Simulation summary

With r2SCAN, we obtain for ZrTi6Nb (R3m) a Fermi velocity of 2.42 10⁵ m/s.